Task: estimate the Meep, on r2SCAN with the gap of HSE06 result for zinc-blende GaN [F-43m].
Answer: efficiency of a flat lens's zone at 532 nm 47 %

Task: estimate the Meep, on r2SCAN with the gap of HSE06 result for PbHfTiSnO6 [R3m].
Answer: efficiency of a flat lens's zone at 532 nm 59 %

Q: What does Meep, on r2SCAN with the gap of HSE06 give for SrHg3Ti4O12 [R-3]?
A: The efficiency of a flat lens's zone at 532 nm is 64 %.

Task: estimate the Meep, on r2SCAN with the gap of HSE06 result for spinel ZnAl2S4.
Answer: efficiency of a flat lens's zone at 532 nm 59 %

Task: estimate the Meep, on r2SCAN with the gap of HSE06 result for tetragonal barium strontium titanium oxide BaSrTi2O6 [P4/mmm].
Answer: efficiency of a flat lens's zone at 532 nm 51 %

Task: estimate the Meep, on r2SCAN with the gap of HSE06 result for monoclinic HfNbO3N [P2_1].
Answer: efficiency of a flat lens's zone at 532 nm 63 %

Q: What does Meep, on r2SCAN with the gap of HSE06 give for Hf2TiO6 [P42/mnm]?
A: The efficiency of a flat lens's zone at 532 nm is 39 %.

Q: What does Meep, on r2SCAN with the gap of HSE06 give for triclinic Tl2ZrTa2WO11 [P-1]?
A: The efficiency of a flat lens's zone at 532 nm is 69 %.

Q: What does Meep, on r2SCAN with the gap of HSE06 give for tetragonal Th4TiGe4MoN14 [P-4]?
A: The efficiency of a flat lens's zone at 532 nm is 68 %.

Q: What does Meep, on r2SCAN with the gap of HSE06 give for tetragonal lithium strontium titanium sulfide Li2SrTiS4 [I-42m]?
A: The efficiency of a flat lens's zone at 532 nm is 55 %.

Q: What does Meep, on r2SCAN with the gap of HSE06 give for orthorhombic lithium barium telluride Li2BaTe2 [Pnma]?
A: The efficiency of a flat lens's zone at 532 nm is 65 %.

Task: estimate the Meep, on r2SCAN with the gap of HSE06 result for orthorhombic ThZrGe2NbN7 [Cmm2].
Answer: efficiency of a flat lens's zone at 532 nm 69 %

Q: What does Meep, on r2SCAN with the gap of HSE06 give for orthorhombic bismuth tungsten oxide Bi2WO6 [Pca2_1]?
A: The efficiency of a flat lens's zone at 532 nm is 55 %.

Task: estimate the Meep, on r2SCAN with the gap of HSE06 result for monoclinic lead hafnium titanium oxide Pb2HfTiO6 [P2_1/c].
Answer: efficiency of a flat lens's zone at 532 nm 61 %

Q: What does Meep, on r2SCAN+rVV10 with the gap of HSE06 give for tetragonal zinc beryllium selenide Zn3BeSe4 [I-42m]?
A: The efficiency of a flat lens's zone at 532 nm is 66 %.

Q: What does Meep, on r2SCAN with the gap of HSE06 give for orthorhombic barium magnesium telluride Ba2MgTe3 [Pnma]?
A: The efficiency of a flat lens's zone at 532 nm is 68 %.